First-principles data

PBEsol gives Sr<sub>2</sub>HgSn in Pm-3m (remark: doubtful) an E − E(Fm-3m ordering) of 63.56 meV per atom.

r2SCAN predicts that CsRbMgPb in Ama2 (fixed CsKMgPb cell) has a mean nearest-neighbour (NN) spacing of 3.388 angstrom and a ⟨d⟩ from the Rb site to its 15 NNs of 4.291 angstrom.

PBEsol gives 5H-BaCrO3 in P-3m1 (remark: not the ground state) a formation energy of -2.4 eV per atom.

HSE06 gives ScRhGe in P-62m (uniaxial [11-20] strain of +1.6%) a V/N of 16 Å^3/atom.

PBEsol gives PbMgZn<sub>2</sub>Te<sub>4</sub> in P3m1 a formation energy of -0.4 eV per atom.

DD-r2SCANH gives SrPbZn2O2S2 in P3m1 (-2.4% uniaxial strain along [11-20]) a strong optical absorption onset E<sub>onset</sub> at 10 μm⁻¹ of 4.402 eV, a reflectance R at λ = 589 nm of 16.01 %, a n(589 nm) of 2.334, a 589 nm extinction coefficient of 0.000, a n(193 nm) of 2.599 and a 193 nm extinction coefficient of 0.983.

PBEsol predicts that MnPtNiGa in F-43m (at 12 GPa) has a calculated energy gap of 0.0 eV.

r2SCAN gives MnPd<sub>3</sub>Ni<sub>12</sub> in P4/mmm a near-Fermi-level density of states (DOS, window half-width ≈ 0.4 eV) of 1.001 states/eV per atom, a spin polarization P close to the Fermi level of -69.22 % and a highest spin moment of any atom of 3.664 Bohr magnetons.

PBEsol gives Sn3SiC in Ima2 (at 1 GPa) (remark: doubtful) a near-Fermi-level density of states (DOS, window half-width ≈ 0.2 eV) of 0.297 states/eV per atom.

LDA gives HfSnPt<sub>2</sub>S<sub>8</sub> in P2/m a conduction-band effective mass of 0.44 m_e.

PBEsol gives FeSbTe in P2<sub>1</sub>/c (uniaxial [100] strain of +2.25%) a V/N of 20 Å^3/atom.

MACE-MPA-0 (machine-learned potential) predicts that Cr<sub>6</sub>GaGe in Pm-3 (-1.2% (001) biaxial strain) has a strain energy of 5.266 meV per atom and an average of the two in-plane principal stresses (tension taken as positive) of -5.907 GPa.